First-principles data

* Janus MoSSe homobilayer with atomic sequence S-Mo-Se-Se-Mo-S and stacking sequence AbA BcB from bottom to top, out-of-plane pressure of 4 GPa, stacking labeled bottom to top, anions in uppercase: optB86b-vdW (remark: not checked against measurements) ΔV (top vacuum − bottom vacuum) -77.7 mV, rigid-layer shear mode frequency 29.6 cm⁻¹, layer-breathing mode (LBM) frequency for rigid layers 51.0 cm⁻¹, EVB(K) − E_(VB−1)(K) 97 meV, average electrostatic potential at the top-layer atoms relative to the bottom-layer atoms -71.8 mV
* antiparallel MgI2 homobilayer with the stacking sequence AbC AcB, sites labeled bottom to top, uppercase for anions and lowercase for cations: r2SCAN+rVV10 (remark: not checked against measurements) ΔV (top vacuum − bottom vacuum) 4.0 mV, average electrostatic potential at the top-layer atoms relative to the bottom-layer atoms 3.6 mV, areal density of electrons transferred from the bottom to the top layer -0.09 ×10¹² cm⁻²
* parallel heterobilayer of MgBr2 on HfSe2 with AbC BcA stacking, stacking sequence read from the bottom up, capital letters denote anions, lattice-matched by strain: optB86b-vdW (remark: not checked against measurements) ΔV (top vacuum − bottom vacuum) 78.3 mV, rigid-layer shear mode frequency 11.7 cm⁻¹, layer-breathing mode (LBM) frequency for rigid layers 29.2 cm⁻¹
* bilayer of H-WSTe (S-W-Te from the bottom) in AbA BcB stacking, sites labeled bottom to top, uppercase for anions and lowercase for cations: rev-vdW-DF2 (remark: not checked against measurements; rough, as the gap is nearly or fully closed) ΔV (top vacuum − bottom vacuum) 2527.2 mV, rigid-layer shear mode frequency 17.0 cm⁻¹, layer-breathing mode (LBM) frequency for rigid layers 26.2 cm⁻¹